First-principles data

compound  space group  method  remark  surface energy [J/m²]
CuAlSi₂As₄(110) surface  I4̄  DFT-r2SCAN  may be polar  0.83